r2SCAN on r2SCAN+rVV10 geometries gives an unsupported 5-cation-layer HfO2 (111) slab cleaved from the monoclinic P21/c phase (with 1 HF taken up on each face per 49 Å² cell) (remark: not checked against measurements) a γ_surf (mean of both faces, relative to the crystal and free HF at 0 K) of 0.72 J m⁻², an E_form from bulk monoclinic P21/c and free molecular HF at 0 K of 220.0 meV per cation and a ΔE_ads per HF vs. the bare slab (exothermic if negative) of -2.311 eV.
HSE06 on r2SCAN+rVV10 geometries gives a free-standing (110) slab of tetragonal (P42/nmc) Hf0.5Zr0.5O2 with 4 cation layers (indexed on a 3.6 × 3.6 × 5.2 Å cell, Hf and Zr in alternate planes, with 2 H2O taken up on each face per 26 Å² cell) (remark: the same calculation in r2SCAN+rVV10 missed its lab check) a γ_surf (mean of both faces, relative to the crystal and free H2O at 0 K) of -0.13 J m⁻².
one-shot HSE06 on r2SCAN+rVV10 orbitals and geometries predicts that a Pca2_1 ZrO2 (001) slab in vacuum (6 cation layers) (polar axis c, with 1 × (NH2⁻ added on the positive face and H⁺ added on the negative face) per 27 Å² cell) (remark: not checked against measurements) has a γ_surf (mean of both faces, relative to the crystal and free NH3 at 0 K) of 1.33 J m⁻², an E_form from bulk monoclinic P21/c and free molecular NH3 at 0 K of 432.2 meV per cation and a polymorph energy of the bulk from which the slab was cut, measured from the monoclinic (P21/c) bulk of 62.4 meV per cation.
RPBE//rev-vdW-DF2 predicts that a (201) slab of scandium monosilicide (ScSi) (Cmcm) (axes: 4.0 × 9.9 × 3.7 Å) (remark: not checked against measurements) has a γ_surf of 1.45 J m⁻².
LDA on r2SCAN+rVV10 geometries predicts that an unsupported (010) thin film of brookite-phase TiO2 with 7 cation layers (indexed on a 9.2 × 5.4 × 5.1 Å cell, bare) (remark: not checked against measurements) has a γ_surf (mean of both faces) of 1.19 J m⁻² and an absolute vacuum-level difference between the two surfaces of 0.01 eV.
rev-vdW-DF2 predicts that a (210) slab of trimolybdenum silicide (Mo3Si) (Pm-3n) (outer planes as cut: Mo4Si/Mo/Si/Mo at depths of 0.0/0.5/1.1/1.6 Å) (remark: not checked against measurements) has a γ_surf (at mid-range chemical potentials) of 3.18 J m⁻², a γ_surf (Si-poor limit) of 3.17 J m⁻² and a γ_surf (Si-rich limit) of 3.20 J m⁻².
optB88-vdW//rev-vdW-DF2 predicts that a CuAl(100) slab (C2/m) (outer planes as cut: Cu/Cu/Al/Al at depths of 0.0/0.2/1.0/1.3 Å, axes: 12.1 × 4.1 × 6.9 Å) (remark: not checked against measurements) has a γ_surf (at mid-range chemical potentials) of 1.91 J m⁻².
PBEsol on r2SCAN+rVV10 geometries predicts that the 3-cation-layer free-standing (110) slab of NaCl-type GaN (Fm-3m) (bare) (remark: not checked against measurements; unsure, as the film's gap is nearly or fully closed in r2SCAN+rVV10) has a γ_surf (mean of both faces) of 2.22 J m⁻², an energy above the bulk wurtzite phase (P63mc) of 2036.7 meV per cation and an absolute vacuum-level difference between the two surfaces of 0.00 eV.
r2SCAN on r2SCAN+rVV10 geometries gives a free-standing (10-10) film of 12 cation layers cut from α (corundum, R-3c) Al2O3 (indexed on a 4.8 × 4.8 × 13.0 Å cell, in-plane lattice relaxed, with areas as cut, bare) (remark: not checked against measurements) a γ_surf (mean of both faces) of 2.37 J m⁻², an energy relative to the bulk α (corundum, R-3c) phase of 380.0 meV per cation and an absolute vacuum-level difference between the two surfaces of 0.00 eV.
r2SCAN+rVV10 on rescaled PBEsol geometries predicts that a (354) slab of copper (Cu) (Fm-3m) (unreconstructed, vicinal to (111)) (remark: not checked against measurements) has a γ_surf of 2.01 J m⁻². In experiments on Cu (Fm-3m), the mean surface energy is 1.72 J/m² (polycrystal).
one-shot HSE06 on r2SCAN+rVV10 orbitals and geometries gives a freestanding (110)-oriented cubic fluorite CeO2 (Fm-3m) film 8 cation layers thick (with 1 NH3 taken up on each face per 42 Å² cell) (remark: not checked against measurements) a γ_surf (mean of both faces, relative to the crystal and free NH3 at 0 K) of 0.92 J m⁻², an energy relative to the bulk cubic (fluorite, Fm-3m) phase and free NH3 at 0 K of 298.5 meV per cation and a ΔE_ads per NH3 vs. the bare slab (exothermic if negative) of -0.633 eV.
r2SCAN+rVV10//rev-vdW-DF2 predicts that a (101) slab of iridium monosilicide (IrSi) (Pnma) (outer planes as cut: Si/Si/Si/Ir2 at depths of 0.0/1.0/1.5/1.7 Å, axes: 5.6 × 3.3 × 6.3 Å) (remark: not checked against measurements) has a γ_surf (at mid-range chemical potentials) of 2.83 J m⁻².
LDA on rescaled PBEsol geometries gives a (132) slab of nickel disilicide (NiSi2) (fluorite structure, unreconstructed, terrace ending in a whole Si-Ni-Si layer, vicinal to (111), second lowest-energy edge termination in PBEsol at midway chemical potentials, whose least coordinated atom is Si with 5 neighbours, with 1 more Si atom per period than the crystal and its terraces would have) (remark: not checked against measurements) a γ_surf (chemical potentials midway between the pure elements' limits) of 1.57 J m⁻².
r2SCAN+rVV10 on rescaled PBEsol geometries gives the (110) surface of CoSi2 (fluorite structure, unreconstructed, terrace ending in a whole Si-Co-Si layer, vicinal to (111), second lowest-energy edge termination in PBEsol at midway chemical potentials, whose least coordinated atom is Si with 3 neighbours, with 1 more Si atom per period than the crystal and its terraces would have) (remark: not checked against measurements) a γ_surf (chemical potentials midway between the pure elements' limits) of 2.81 J m⁻².
r2SCAN+rVV10//rev-vdW-DF2 gives the (10-11) surface of Pd2Si (P-62m) (outer planes as cut: Pd/Pd/Pd/Si at depths of 0.0/0.3/0.8/1.0 Å) (remark: not checked against measurements) a γ_surf (at mid-range chemical potentials) of 1.95 J m⁻².